First-principles data

Compound; System; Theory; Remark; ΔΔE_TS (covered − clean, each vs. gas phase) [eV]
elementary step CH₃CH₂I* ⟶ CH₂CH₂I* + H* on a Ru(0001) surface precovered with hexafluoroacetylacetonate at 1.3 nm⁻²; 1.59 nm² cell, hfac: hexafluoroacetylacetonate; rev-vdW-DF2; "this method missed its lab check on clean surfaces' barriers; a reactant or product has no intact minimum; the clean surface's cell may differ in width; the clean surface's value is doubtful; further bonds break past the saddle"; -0.17
reaction Ir(EtCp)(chd)* + O* → Ir(cyclo[C(CHCH3)CHCHCHCH])(chd)* + OH* on Ir(111) precovered with 5.0 O per nm²; 1.61 nm² cell, chd: 1,3-cyclohexadiene; optB88-vdW//rev-vdW-DF2; "the same calculation in rev-vdW-DF2 missed its lab check on clean surfaces' barriers; the clean surface's cell may differ in width"; 0.12
reaction Rh(EtCp)(cod)* → Rh(cyclo[CCH2CH2CHCHCH2CH2CH])(EtCp)* + H* on Rh(211) precovered with 7.9 NH per nm²; 1.78 nm² cell, cod: 1,5-cyclooctadiene; RPBE//rev-vdW-DF2; it binds differently on the clean surface; 0.75
elementary step TiBr₄* → TiBr₃* + Br* on Al₃Ti(110) (Al termination) with CH₃ pre-adsorbed at 7.1 per nm²; 1.4 nm² cell; optB88-vdW//rev-vdW-DF2; "the same calculation in rev-vdW-DF2 missed its lab check on clean surfaces' barriers; the layer has a lower arrangement that the search missed; the search may have missed a lower arrangement of the layer; the layer is metastable; getting through the layer probably has a higher barrier; it binds differently on the clean surface; the clean surface's value is doubtful"; 2.89
reaction AlH3(N(CH3)3)* → AlH2(N(CH3)3)* + H* on Mo(110) precovered with 2.3 acac per nm²; 1.75 nm² cell, acac: acetylacetonate; optB88-vdW//rev-vdW-DF2; "the same calculation in rev-vdW-DF2 missed its lab check on clean surfaces' barriers; the layer has a lower arrangement that the search missed; the clean surface's cell may differ in width"; 0.72
MoI₄* + H* ⟶ MoI₃* + HI* over the Si-terminated tetragonal-phase MoSi₂(112) slab precovered with 7.3 H atoms per nm²; 1.24 nm² cell; r2SCAN+rVV10//rev-vdW-DF2; "the same calculation in rev-vdW-DF2 missed its lab check on clean surfaces' barriers; the surface itself rearranges; the layer rearranges into a higher form than its reference, and a lower one may exist; the clean surface was searched harder than the layer; only an estimate, as no saddle converged"; 1.69
reaction Al(dmap)(CH3)2* → Al(dmap)(CH3)* + CH3* on Al-terminated θ-CuAl2(001) precovered with 3.3 dmap per nm²; 1.83 nm² cell, dmap: 1-dimethylamino-2-propoxide; r2SCAN+rVV10//rev-vdW-DF2; "the same calculation in rev-vdW-DF2 missed its lab check on clean surfaces' barriers; the surface itself rearranges; the layer rearranges into a higher form than its reference, and a lower one may exist; it binds differently on the clean surface; the clean surface's cell may differ in width"; 2.89
reaction Ni(CH2CHCH2)(Cp)* → Ni(cyclo[CCHCHCHCH])(CH2CHCH2)* + H* on Ni/Si-terminated NiSi(111) precovered with 2.6 Si per nm²; 1.16 nm² cell; RPBE//rev-vdW-DF2; it binds differently on the clean surface; 0.34
the reaction WCl6* + H* → WCl5* + HCl* on Si-terminated tetragonal WSi2(112) precovered with 7.2 H per nm²; 1.24 nm² cell; rev-vdW-DF2; "this method missed its lab check on clean surfaces' barriers; the layer rearranges into a higher form than its reference, and a lower one may exist; the clean surface's value is doubtful"; 1.39
dissociation of adsorbed SiH₂Cl₂ into adsorbed SiHCl₂ and H on the F-covered, Si-terminated Mo₃Si(110) surface (14.8 F nm⁻²); 1.35 nm² cell; optB88-vdW//rev-vdW-DF2; "the same calculation in rev-vdW-DF2 missed its lab check on clean surfaces' barriers; the layer has a lower arrangement that the search missed; the surface itself rearranges; counts from the reactant's rearranged layer; may include a further rebuilding of the surface; it binds differently on the clean surface"; 2.41
the reaction H2* → 2 H* on Al-terminated γ-TiAl(110) precovered with 4.4 N(CH3)2 per nm²; 1.37 nm² cell; r2SCAN+rVV10//rev-vdW-DF2; "the same calculation in rev-vdW-DF2 missed its lab check on clean surfaces' barriers; the saddle is mainly another motion than the bond's breaking; the slab's lower magnetic state isn't used; it binds differently on the clean surface"; -0.32
reaction Ru(acac)2(CO)2* → Ru(acac)2(CO)* + CO* on Al-terminated RuAl(100) precovered with 11.2 H per nm²; 1.61 nm² cell, acac: acetylacetonate; r2SCAN+rVV10//rev-vdW-DF2; "the same calculation in rev-vdW-DF2 missed its lab check on clean surfaces' barriers; it binds differently on the clean surface"; -2.30
decomposition of HBr* to Br* and H* on the (110) surface of Al₃Ta, Al-terminated and precovered with 7.2 Br per nm²; 1.4 nm² cell; r2SCAN+rVV10//rev-vdW-DF2; "the same calculation in rev-vdW-DF2 missed its lab check on clean surfaces' barriers; the layer has a lower arrangement that the search missed; the surface itself rearranges; may include a further rebuilding of the surface; the saddle is mainly another motion than the bond's breaking"; 0.25
dissociation SiHCl₃* → SiHCl₂* + Cl* on the mixed Ru/Si-terminated RuSi(110) surface (CsCl structure) precovered with 6.2 CO per nm²; 0.97 nm² cell; RPBE//rev-vdW-DF2; "DFT didn't follow the whole path; the clean surface's value is doubtful"; 1.09
SiH₃N(CH₃)₂* → SiH₂N(CH₃)₂* + H* elementary reaction on Si-terminated CoSi₂ ((111) facet) with 4.0 cyclopentadienyl groups per nm² preadsorbed; 1.49 nm² cell; RPBE//rev-vdW-DF2; "the layer has a lower arrangement that the search missed; the saddle has no imaginary mode on a rigid slab; the layer rearranges into a higher form than its reference, and a lower one may exist; the clean surface was searched harder than the layer; it binds differently on the clean surface; the clean surface's cell may differ in width; the clean surface's value is doubtful"; 1.69
reaction Al(CH3)2Cl* → Al(CH3)Cl* + CH3* on Al/Ni-terminated NiAl(110) precovered with 2.4 dmap per nm²; 1.64 nm² cell, dmap: 1-dimethylamino-2-propoxide; r2SCAN+rVV10//rev-vdW-DF2; "the same calculation in rev-vdW-DF2 missed its lab check on clean surfaces' barriers; the layer has a lower arrangement that the search missed; the barrier may be too high, as the path starts above the reactants' lowest state; the layer rearranges into a higher form than its reference, and a lower one may exist; the clean surface's cell may differ in width"; 0.49
reaction CH3* → CH2* + H* on Si-terminated C54-TiSi2(111) precovered with 10.3 CH3 per nm²; 1.36 nm² cell; rev-vdW-DF2; "this method missed its lab check on clean surfaces' barriers; the layer has a lower arrangement that the search missed; the surface itself rearranges; counts from the reactant's rearranged layer; may include a further rebuilding of the surface"; 0.81
formation of SiH₃SiH₂* and H* from Si₂H₆* on the Co/Si-terminated CoSi(100) slab at an initial coverage of 13.7 Si* per nm²; 1.17 nm² cell; optB88-vdW//rev-vdW-DF2; "the same calculation in rev-vdW-DF2 missed its lab check on clean surfaces' barriers; it binds differently on the clean surface"; 1.92
reaction Rh(CH2CHCH2)(CO)2* → Rh(CH2CHCH2)(CO)* + CO* on Si-terminated MnP-type RhSi(011) (axes b < a < c) precovered with 20.2 Rh per nm²; 1.58 nm² cell; optB88-vdW//rev-vdW-DF2; "the same calculation in rev-vdW-DF2 missed its lab check on clean surfaces' barriers; the surface itself rearranges; the clean surface's value is doubtful; it binds differently on the clean surface"; -2.04
dissociation of adsorbed SiH₃Cl into adsorbed SiH₃ and Cl on the F-covered, Si-terminated NbSi₂(10-12) surface (16.3 F nm⁻²); 1.53 nm² cell; optB88-vdW//rev-vdW-DF2; "the same calculation in rev-vdW-DF2 missed its lab check on clean surfaces' barriers; the layer has a lower arrangement that the search missed; the barrier may be too high, as the path starts above the reactants' lowest state; the saddle has no imaginary mode on a rigid slab; the surface itself rearranges; the layer rearranges into a higher form than its reference, and a lower one may exist; may include a further rebuilding of the surface; it binds differently on the clean surface"; 3.74
reaction Ni(CH2CHCH2)(Cp)* → Ni(CH2CHCH)(Cp)* + H* on Si-terminated NiSi2(111) precovered with 7.8 Cl per nm²; 1.15 nm² cell; r2SCAN+rVV10//rev-vdW-DF2; "the same calculation in rev-vdW-DF2 missed its lab check on clean surfaces' barriers; the surface itself rearranges; the layer rearranges into a higher form than its reference, and a lower one may exist; it binds differently on the clean surface"; 2.10